First-principles data

formula & space group & theory & remark & hole effective mass (harmonic mean over directions) [m_0] \\
\hline
CdPb3Sn2Te6 & #12 & r2SCAN & doubtful: the gap is so narrow that the bands may be inverted & 0.142 \\
CdLuOP & #166 & r2SCAN & - & 0.423 \\
Cs3LiRb2Sb2 & #166 & r2SCAN & - & 1.455 \\
LiYPdSi & F-43m & WC & - & 0.273 \\